DFT results

Q: What does PBEsol+SOC give for tetragonal PdTa (P4/nmm, #129)?
A: The volume per atom is 16.1 A^3/atom.

Q: What does DFT-HSE06 give for D022 Al3V?
A: The electronic DOS in a window of about ±0.2 eV centered on the Fermi energy is 0.137 states/eV per atom.